Calculated properties

1. tetragonal Al6PAs5 in P-4m2, at 2 GPa: PBEsol (remark: without LO-TO splitting) highest Γ-point phonon frequency 439 cm-1
2. cubic Pd3In in Pm-3m, +1.5% biaxial strain in the (111) plane: PBEsol (remark: without LO-TO splitting) highest Γ-point phonon frequency 199 cm-1
3. orthorhombic Pd3Cu2Ge in Cmmm: PBEsol (remark: without LO-TO splitting) highest Γ-point phonon frequency 227 cm-1
4. monoclinic InAl3Ga2N6 in Cm, -1.5% biaxial strain in the (001) plane: PBEsol (remark: without LO-TO splitting) highest Γ-point phonon frequency 762 cm-1
5. rhombohedral Sr2NiCu in R3m: HSE06 (remark: without LO-TO splitting) highest Γ-point phonon frequency 189 cm-1
6. cubic AuMgBi in F-43m, at 3 GPa: HSE03 (remark: without LO-TO splitting) highest Γ-point phonon frequency 182 cm-1
7. rhombohedral ordered MgSe0.8Te0.2 in R3m: r2SCAN (remark: without LO-TO splitting) highest Γ-point phonon frequency 332 cm-1
8. rhombohedral SrLa2SnO6 in R-3, -4.5% uniaxial strain along [11-20]: PBEsol (remark: without LO-TO splitting) highest Γ-point phonon frequency 625 cm-1